Task: estimate the r2SCAN+rVV10 result for the reaction O-H* + Zr(NMe2)4 → O-Zr(NMe2)3* + HNMe2 (first ligand exchange) on amorphous SiO2 with a surface OH density of 4.1 nm⁻² (A_cell = 1.45 nm²) (remark: one patch of a glass that a learned potential made; other bonds change too).
Answer: highest occupied level of the slab relative to the vacuum level after the reaction and removal of any gaseous product -4.91 eV, lowest unoccupied eigenvalue of the final-state slab (E_vac = 0, any gas-phase product removed) -1.80 eV and Δμ_z per cell (z outward, surface after the step minus surface before, any gaseous product removed) 0.12 e Å